Computed values

According to transition-state theory on HSE06-D3(BJ)//r²SCAN+rVV10, the reaction [C6H5N]H* + HfCl4 → [C6H5N]HfCl3* + HCl at a full inhibitor layer of aniline (bound by aniline → C6H6N* + H*; 1.4 per nm²), less one molecule per cell, on dried amorphous SiO2 surface exposing strained Si sites (free OH density 1.4 nm⁻²) (surface cell area 1.45 nm², p = 10 Pa) (remark: not checked against measurements; an unconfirmed saddle; one patch of a glass that a learned potential made; the slab has a lower form; with estimated vibrations) has a log10 of the rate constant of the reaction from the adsorbed state in s⁻¹ (250 °C) of -5.0.

At the r²SCAN+rVV10 level, ZrCl4 on an a-InGaZnO4 surface with an OH density of 6.9 nm⁻² (molecular adsorbate, areal density 0.86 nm⁻²) (remark: not checked against measurements; one small patch, and a learned potential made the glass; the surface is metastable, as it has a lower form; a bond of the surface opens) shows an adsorption energy (negative if bound) of -2.94 eV.

According to PBEsol on r²SCAN+rVV10 geometries, a free-standing (001) film of 2 cation layers cut from non-polar orthorhombic (Pbcn) HfO2 (indexed on a 4.9 × 5.7 × 5.2 Å cell, bare) (remark: not checked against measurements; the film left that phase as it relaxed, and what it became depends on the search) has an excess energy per surface area (mean of both faces, relative to the crystal) of 1.362 J/m², an energy relative to the bulk monoclinic (P21/c) phase of 1322.1 meV per cation and a magnitude of the difference between its faces' vacuum levels of 0.00 eV.